Calculations on a surface Hf atom (bonded to 3 O and 4 F, and to P of the adsorbate; 2.1 Å below the adsorbate-free surface's top heavy atom) beside intact adsorbed PH3 on fluorinated monoclinic HfO2(-111) surface (18.3 F/nm²) (surface coverage 0.76 nm⁻²) with PBEsol ΔSCF on r2SCAN+rVV10 geometries (remark: its lab check passed, but had no case like this; the surface is metastable, as it has a lower form; a bond of the surface opens; less sure for a transition metal in a compound) yield a XPS chemical shift of Hf 4f7/2 from the substrate component of 0.87 eV.